Calculated properties

r2SCAN gives the barium copper antimonide BaCuSb in #194 a magnetic moment of 0.0 μB per atom.

r2SCAN predicts that the nickel platinum hydride Ni3PtH in #221 has a magnetic moment of 0.4 μB per atom.

PBEsol gives Ac2Pt3Si in P6/mmm a magnetic moment of 0.0 μB per atom.

r2SCAN gives BaSi5PN9 in #1 a magnetic moment of 0.0 μB per atom.

r2SCAN+U predicts that TlBa2NiO5 in Imma has a magnetic moment of 0.0 μB per atom.

r2SCAN+D4 predicts that GeI2 in R-3m has a magnetic moment of 0.0 μB per atom.

r2SCAN+rVV10 predicts that the manganese chloride MnCl3 in #166 has a magnetic moment of 0.6 μB per atom.

r2SCAN predicts that Li47N11Te7 in Cm has a magnetic moment of 0.0 μB per atom.

r2SCAN gives Hf3W5Si2H10 in P4mm a magnetic moment of 0.0 μB per atom.

r2SCAN gives the lutetium beryllium oxide Lu2BeO4 in #11 a magnetic moment of 0.0 μB per atom.

r2SCAN+rVV10 predicts that the potassium silver selenide KAgSe in #194 has a magnetic moment of 0.0 μB per atom.

r2SCAN+rVV10 gives the actinium platinum antimonide AcPtSb in #194 a magnetic moment of 0.0 μB per atom.

PBE predicts that the scandium nickel arsenide Sc4NiAs in #97 has a magnetic moment of 0.2 μB per atom.

r2SCAN predicts that the lithium rhodium oxide Li2RhO3 in #12 (remark: the magnetic order is undecided) has a magnetic moment of 0.2 μB per atom.

r2SCAN predicts that VMoB4 in P6/mmm has a magnetic moment of 0.0 μB per atom.

PBE gives TiFeH6 in P63mc a magnetic moment of 0.0 μB per atom.

r2SCAN gives SmSeO3F in #11 (remark: 4f moments left out) a magnetic moment of 0.0 μB per atom.

r2SCAN gives the protactinium iron phosphide PaFe2P2 in #139 a magnetic moment of 0.0 μB per atom.

r2SCAN predicts that K2HfF6 in P-3m1 has a magnetic moment of 0.0 μB per atom.

r2SCAN predicts that Zr2FeCoIr4B2 in P4/mbm has a magnetic moment of 0.4 μB per atom.

PBE predicts that K3I3F10 in Cmmm has a magnetic moment of 0.0 μB per atom.

PBE predicts that half-Heusler RuTaSb has a magnetic moment of 0.0 μB per atom.

r2SCAN predicts that Na5SbO5 in C2/m has a magnetic moment of 0.0 μB per atom.

r2SCAN predicts that the manganese cobalt hydride MnCo2H3 in #141 has a magnetic moment of 1.0 μB per atom.

r2SCAN+U+rVV10 predicts that the potassium manganese molybdenum chloride KMnMoCl6 in #26 has a magnetic moment of 0.0 μB per atom.

r2SCAN gives Rb2SiAs2 in #72 a magnetic moment of 0.0 μB per atom.

r2SCAN predicts that Pa3Sb4 in I-43d (remark: the magnetic order is undecided) has a magnetic moment of 0.4 μB per atom.

PBE predicts that the Li-Ca-Sn compound Li2CaSn in #194 has a magnetic moment of 0.0 μB per atom.

r2SCAN gives KBiIn2O6 in C2/m a magnetic moment of 0.0 μB per atom.

r2SCAN predicts that the Cd-Sn-Bi compound Cd2SnBi3 in #12 has a magnetic moment of 0.0 μB per atom.

r2SCAN predicts that the platinum scandium molybdenum oxide PtSc2MoO6 in #65 has a magnetic moment of 0.0 μB per atom.

r2SCAN predicts that Ti2Hf2C3S in #194 has a magnetic moment of 0.0 μB per atom.